Computed values

Q: What does r2SCAN+rVV10 give for tetragonal La2Pd2O5(100)/orthorhombic SrZnO2(001)?
A: The work of separation per unit area is 1.66 J m-2, the shortest interatomic distance across the interface is 2.37 Å and the interface dipole potential step ΔV is -0.122 eV.

Q: What does r2SCAN+rVV10 give for orthorhombic Sr3P4(110)/tetragonal CuInS2(110)?
A: The work of separation per unit area is 1.02 J m-2, the shortest interatomic distance across the interface is 2.32 Å and the interface dipole potential step ΔV is -1.59 eV.

Task: estimate the r2SCAN+rVV10 result for Fm-3m HfN(100) on I41/a CaMoO4(001) (remark: this method failed a lab check: work of separation).
Answer: work of separation per unit area 1.91 J m-2

Task: estimate the r2SCAN+rVV10 result for cubic Ca(100)/tetragonal Y2BiO2(001), coincidence cell 2.
Answer: work of separation per unit area 2.54 J m-2, shortest interatomic distance across the interface 3.21 Å and contact potential difference (CPD) -2.42 eV

Q: What does r2SCAN+rVV10 give for bct In(101)/tetragonal PbTiO3(100) (remark: this method failed a lab check: work of separation)?
A: The work of separation per unit area is 0.651 J m-2.

Q: What does r2SCAN+rVV10 give for Fm-3m Al(110) on Pm-3m CoAl(110)?
A: The work of separation per unit area is 3.69 J m-2, the shortest interatomic distance across the interface is 2.41 Å and the contact potential difference (CPD) is -0.814 eV.

Q: What does r2SCAN+rVV10 give for cubic PtP2(110)/tetragonal Bi2O2Se(103)?
A: The work of separation per unit area is 1.30 J m-2, the shortest interatomic distance across the interface is 1.60 Å and the interface dipole potential step ΔV is 0.784 eV.

Q: What does r2SCAN+rVV10 give for Fm-3m Pt(111) on Pbca HfO2(011) (remark: this method failed a lab check: work of separation)?
A: The work of separation per unit area is 1.58 J m-2.